formula, system, theory, remark, result
a-In–Ga–Zn–O with cation ratio In:Ga:Zn = 5:1:6, "O atom (bonded to 2 In and 3 Zn; 2.72 Å from the defect) at an O vacancy holding two H (charge +2; as one H on metal and a hydroxyl; the missing O was bonded to 1 In and 2 Zn; nearest metals Zn at 1.9 Å, Zn at 2.0 Å, In at 2.2 Å, Zn at 2.7 Å and Zn at 3.1 Å)", HSE06 on r2SCAN geometries, such values missed their lab check; a learned potential made the glass, C_Q (e²qQ/h) of ¹⁷O 2.25 MHz
a-In–Ga–Zn–O with cation ratio In:Ga:Zn = 3:2:1, "O atom (bonded to 2 In and 1 Ga; 2.43 Å from the defect) at an O vacancy holding two H (charge 0; as two H on metals; the missing O was bonded to 3 In and 1 Ga; nearest metals In at 2.1 Å, Ga at 2.2 Å, In at 2.4 Å, In at 2.4 Å and Ga at 3.7 Å)", r²SCAN, such values missed their lab check; a learned potential made the glass, C_Q (e²qQ/h) of ¹⁷O 4.83 MHz; asymmetry parameter of the nuclear quadrupole interaction 0.38